Calculated properties

DFT (r2SCAN) gives Ti3Ni3PtSb4 in Cm, no. 8 a mean distance from the Sb site to its first shell of neighbours of 2.757 Å.

HSE06+D3 predicts that Bi2Sb2Te3S3 in Pm, no. 6 has a mean distance from the Sb site to its first shell of neighbours of 2.867 Å.